Q: What does HSE06 give for Rh at the Zr position in ordered Hf0.5Zr0.5O2 (space group Cmmm, No. 65) (remark: a charge may not be stable; a further charge may be stable)?
A: The max. stable charge state q is 2 e.